Computed values

| Formula | Space group | Theory | Result |
|---|---|---|---|
| Heusler TmAu2In | Fm-3m | r2SCAN meta-GGA | bulk modulus 108 GPa |
| Ta14S29 | P1 | r2SCAN+rVV10 | mass per unit volume 6.66 g cm⁻³; formation energy ΔE_cp relative to the most competing phases 51 meV atom⁻¹; E_coh 5.93 eV atom⁻¹; density of states at the Fermi level 0.35 per eV per atom |